DFT results

| crystal | system | functional | remark | Ir-C distance in the transition state (breaking bond) [Å] | magnitude of the transition state's imaginary frequency (rigid slab) [cm-1] | net Bader charge on the adsorbate in the transition state [e] | zero-point correction to the forward barrier [eV] |
|---|---|---|---|---|---|---|---|
| reaction Ir(C2H4)2(Cp)* → Ir(C2H4)2* + (Cp)* on Ir(211) precovered with 5.5 H per nm² | 1.82 nm² of surface per periodic cell | rev-vdW-DF2 | the barrier may be far too high, as the path may not begin at the reactant's lowest pose | 3.24 | 70 | -0.33 | -0.06 |